Calculated properties

compound	space group	case	method	result
Ti3Bi	P63/mmc	-1% (0001) biaxial strain	GGA-PBE	density of states within about 0.2 eV of the Fermi level 1.582 states/eV per atom; energy relative to the unstrained cell 2.314 meV/atom; mean in-plane stress, positive in tension -1.915 GPa
MoGeC2	P3m1	-	DFT-LDA	density of states within about 0.2 eV of the Fermi level 0.423 states/eV per atom
WMoTe4	-	nanosheet	WC	density of states within about 0.2 eV of the Fermi level 0.217 states/eV per atom
RhPd	P4/mmm	ε_[110] = -2.4%, uniaxial	GGA-PBE	density of states within about 0.2 eV of the Fermi level 1.940 states/eV per atom; mean Fermi velocity 3.309 10⁵ m/s; energy relative to the unstrained cell 5.135 meV/atom; uniaxial stress, positive in tension -4.175 GPa
HgCdS2	P4/mmm	at the lattice parameters of HgZnS2	GGA-PBEsol	density of states within about 0.2 eV of the Fermi level 0.245 states/eV per atom; mean Fermi velocity 6.102 10⁵ m/s
AgCoSn	I4/mmm	-	GGA-PBE	density of states within about 0.2 eV of the Fermi level 0.988 states/eV per atom; spin polarisation near the Fermi level -45.19 %; largest spin moment on one atom 0.517 μB
L12-ordered CuPt3	-	-	WC	density of states within about 0.2 eV of the Fermi level 0.854 states/eV per atom
Co4CdB4Pb	Cmmm	-	GGA-PBE	density of states within about 0.2 eV of the Fermi level 0.646 states/eV per atom
Sr2ZrNbO6	P4/mmm	-	GGA-PBEsol	density of states within about 0.2 eV of the Fermi level 0.224 states/eV per atom
Ge-IV	-	+3% (110) biaxial strain	r²SCAN	density of states within about 0.2 eV of the Fermi level 0.137 states/eV per atom; energy relative to the unstrained cell 15.83 meV/atom; mean in-plane stress, positive in tension 4.089 GPa
AgSe	F-43m	-	PBE+D4	density of states within about 0.2 eV of the Fermi level 0.896 states/eV per atom; mean Fermi velocity 5.015 10⁵ m/s
ZrNbMo2Si4	Pmmm	-	GGA-PBE	density of states within about 0.2 eV of the Fermi level 0.563 states/eV per atom
TiIr2NiSi4	Pm	-	r²SCAN	density of states within about 0.2 eV of the Fermi level 0.506 states/eV per atom
Al2SbCl	P-6m2	-	rev-vdW-DF2	density of states within about 0.2 eV of the Fermi level 0.267 states/eV per atom
ZrTiSe4	P-4m2	-	DFT-LDA	density of states within about 0.2 eV of the Fermi level 0.134 states/eV per atom
Ge4Si3C	Pm	-	rev-vdW-DF2	density of states within about 0.2 eV of the Fermi level 0.136 states/eV per atom
MoReSe4	-	nanosheet	GGA-PBE	density of states within about 0.2 eV of the Fermi level 0.480 states/eV per atom
CuCo2Ni	P4/mmm	-	optB88-vdW	density of states within about 0.2 eV of the Fermi level 1.363 states/eV per atom; mean Fermi velocity 2.376 10⁵ m/s; spin polarisation near the Fermi level -76.13 %; largest spin moment on one atom 1.669 μB
CaHfAg2Sn4	P4/mmm	ε_[110] = -1.5%, uniaxial	GGA-PBEsol	density of states within about 0.2 eV of the Fermi level 0.421 states/eV per atom; energy relative to the unstrained cell 1.684 meV/atom; uniaxial stress, positive in tension -1.549 GPa
TeSe3	P4/mmm	+0.8% uniaxial strain along [001]	DFT-LDA	density of states within about 0.2 eV of the Fermi level 0.494 states/eV per atom; mean Fermi velocity 12.65 10⁵ m/s; uniaxial stress, positive in tension 0.894 GPa
WMoN2	Pmm2	-	r²SCAN	density of states within about 0.2 eV of the Fermi level 0.520 states/eV per atom; mean Fermi velocity 5.532 10⁵ m/s
Hf4Cr2CN	P-3m1	-	GGA-PBE	density of states within about 0.2 eV of the Fermi level 0.612 states/eV per atom; spin polarisation near the Fermi level 1.66 %; largest spin moment on one atom 2.503 μB
NbC	F-43m	at 10 GPa	GGA-PBEsol	density of states within about 0.2 eV of the Fermi level 0.464 states/eV per atom; mean Fermi velocity 5.705 10⁵ m/s
TiRuAgAl	F-43m	-	GGA-PBEsol	density of states within about 0.2 eV of the Fermi level 0.746 states/eV per atom; mean Fermi velocity 3.675 10⁵ m/s